Simulation summary

| crystal | symmetry | case | method | remark | total germanium spin population [electrons] | total silicon spin population [electrons] | total zinc spin population [electrons] |
|---|---|---|---|---|---|---|---|
| zinc-blende Si0.5Ge0.5 | F-43m, cubic | Zn at the Si position (Zn_Si), chemically ordered alloy, defect charge -1, total spin 1/2, approximate point group Cs | PBEsol on HSE06 geometries | probably depends on the cell's size | 0.54 | 0.40 | 0.06 |